An yttrium-on-lanthanum substitution (Y_{La}) in monoclinic TaLaO₄ (with 12.5% yttrium) was studied in HSE06 hybrid DFT, where its a-axis length equals 7.692 Å, its b-axis length equals 5.533 Å, its c-axis length equals 7.759 Å, its average distance from the dopant site to its 8 nearest neighbors equals 2.478 Å and its ΔV_atom/V_atom equals -0.892 %.

Within r2SCAN meta-GGA, monoclinic SnSi₁₀C (#6) is found to have an a-axis length of 6.607 Å, a b-axis length of 3.763 Å and a c-axis length of 9.283 Å.

Within HSE06 hybrid DFT, rhombohedral MgTe (#160) is found to have an a-axis length of 4.575 Å and a c-axis length of 33.53 Å.

Within r2SCAN meta-GGA, an iron-on-iridium substitution (Fe_{Ir}) in orthorhombic NiIrSr (#74) (1/12 substitution) is found to have an a-axis length of 5.264 Å, a b-axis length of 5.392 Å, a c-axis length of 7.546 Å, an average distance from the dopant site to its 6 nearest neighbors of 2.639 Å and a ΔV_atom/V_atom of 0.261 %.